{"formula": "TbMnO3", "sg": "P63cm", "xc": "r²SCAN", "shear modulus G [GPa]": 76, "Young's modulus E [GPa]": 199}
{"formula": "O8 Sn3 Sr2", "sg": "C2/m", "xc": "r²SCAN", "shear modulus G [GPa]": 46.3, "Young's modulus E [GPa]": 122}
{"formula": "S12 Ta7", "sg": "C2/m", "xc": "r²SCAN+rVV10", "shear modulus G [GPa]": 38, "Young's modulus E [GPa]": 97}
{"formula": "Co2 Ni15 Sc2", "sg": "R-3m", "xc": "r²SCAN", "shear modulus G [GPa]": 89, "Young's modulus E [GPa]": 229}